Calculated properties

r2SCAN + Kubo-Greenwood on PBEsol geometries run on CoSi2 (space group Fm-3m), randomly placed interstitial C atoms, 5.8 per 100 lattice sites, begun on the site that a DFT search chose, atoms at rest, averaged over directions (remark: not checked against measurements; the interstitials may not be on their most stable site; another site could change it twofold or more) finished: ρ_res = 57.8 μΩ cm, residual resistivity per unit defect concentration = 10 μΩ cm per % of sites